{"compound": "Ca4Cd3Ag", "space_group": "Im-3m", "method": "HSE06 hybrid DFT", "bulk elastic modulus [GPa]": 32}
{"compound": "AgBi2F8", "space_group": "C2/m", "method": "r2SCAN meta-GGA", "bulk elastic modulus [GPa]": 65}
{"compound": "Ge3SnPb4", "space_group": "Cm", "method": "SevenNet-l3i5 (machine-learned potential)", "remark": "doubtful: it relaxed to a cell whose proportions differ from the given one's by over 8%", "bulk elastic modulus [GPa]": 37}
{"compound": "LiIn2BiSeS", "space_group": "Imm2", "method": "r2SCAN meta-GGA", "bulk elastic modulus [GPa]": 35}
{"compound": "Cs3K2NaP3H3", "space_group": "R3", "method": "DFT (PBEsol)", "bulk elastic modulus [GPa]": 12}
{"compound": "Fe3Co2Ni", "space_group": "P3m1", "method": "PET-OMat-S (machine-learned potential)", "remark": "not the ground state", "bulk elastic modulus [GPa]": 133}
{"compound": "Ti4Fe2As3", "space_group": "Amm2", "method": "r2SCAN meta-GGA", "bulk elastic modulus [GPa]": 147}
{"compound": "Ni7PtAl4", "space_group": "Pm", "method": "r2SCAN meta-GGA", "bulk elastic modulus [GPa]": 195}
{"compound": "IrCo2Al4", "space_group": "R-3m", "method": "PET-OMat-S (machine-learned potential)", "bulk elastic modulus [GPa]": 149}
{"compound": "Ti2MnPd3Cd2", "space_group": "Fmmm", "method": "PET-OMat-S (machine-learned potential)", "bulk elastic modulus [GPa]": 88}
{"compound": "Ba2ZrMnO6", "space_group": "Fm-3m", "method": "DFT (PBEsol)", "remark": "not the ground state", "bulk elastic modulus [GPa]": 174}
{"compound": "SrYCuSeTe2", "space_group": "Cmcm", "method": "PET-OMat-S+D3(BJ) (machine-learned potential)", "bulk elastic modulus [GPa]": 50}
{"compound": "MgRh2Zn3", "space_group": "P2_1/m", "method": "SevenNet-0 (machine-learned potential)", "bulk elastic modulus [GPa]": 120}
{"compound": "Sc5Sb4S", "space_group": "I4/mmm", "method": "PET-MAD-S 1.6 (machine-learned potential)", "bulk elastic modulus [GPa]": 68}
{"compound": "NbWPtAl3", "space_group": "R3m", "method": "DFT (PBEsol)", "bulk elastic modulus [GPa]": 195}
{"compound": "CsK2Cr3Te6", "space_group": "C2/m", "method": "MACE-MPA-0 (machine-learned potential)", "bulk elastic modulus [GPa]": 31}